DFT results

We ran HSE on Zn$_{4}$OTe$_{3}$ (space group P$\bar{4}$3m, No. 215) and found that its enthalpy of formation is -0.6 eV per atom.